Q: What does HISS give for N replacing O, plus added F, near the interface of an amorphous HfO2 layer on amorphous In2O3 (in the amorphous In2O3, 5.5 Å away from interface 1) (remark: one site in one model; the glass itself may hold the carrier; includes a wider rearrangement of the stack; an unsure charge correction; its depth differs with its charge; the same calculation in HSE06 missed its lab check)?
A: The E(+6/+4) − EV, with EV of amorphous In2O3 is 2.37 eV.